{"formula": "antifluorite Mg2Sn", "sg": "Fm-3m, no. 225", "case": "(110) surface, 11.9 Å film", "xc": "DFT-r2SCAN", "ionization potential (IP) [eV]": 3.90}
{"formula": "ε-Ti2N", "sg": "P42/mnm, no. 136", "case": "(001) surface, 6.0 Å film", "xc": "revPBE", "workfunction [eV]": 2.42}
{"formula": "Pb3Sn2Se2Te3", "sg": "Imm2, no. 44", "case": "(010) surface, 12.5 Å film", "xc": "PET-OMat-S (machine-learned potential)", "surface energy γ [J m-2]": 0.08}
{"formula": "L10 NiPd", "case": "(110) surface, 5.7 Å film", "xc": "DFT-PBEsol", "average nearest-neighbor distance ⟨d_NN⟩ [angstrom]": 2.535, "extent of the slab's atomic coordinates along the surface normal [angstrom]": 3.824, "minimum nearest-neighbour distance [angstrom]": 2.486}
{"formula": "beta-Si3N4", "case": "(0001) surface, 7.3 Å film", "xc": "PBE+D3", "electron affinity χ [eV]": 3.73, "measured": "Si3N4 (amorphous): electron affinity = 2.1 eV"}
{"formula": "M'-YTaO4", "sg": "P2/c", "case": "(010) surface, 16.6 Å film", "xc": "DFT-PBE", "electron affinity χ [eV]": 3.46}
{"formula": "zinc-blende CdTe", "case": "(110) surface, 16.1 Å film", "xc": "DFT-PBEsol", "average nearest-neighbor distance ⟨d_NN⟩ [angstrom]": 2.782, "extent of the slab's atomic coordinates along the surface normal [angstrom]": 14.20, "minimum nearest-neighbour distance [angstrom]": 2.755}
{"formula": "Al3Sn", "sg": "I4/mmm, no. 139", "case": "(100) surface, 6.4 Å film", "xc": "DFT-PBEsol", "density of states N(E) averaged over approximately E_F ± 0.2 eV [states/eV per atom]": 0.437}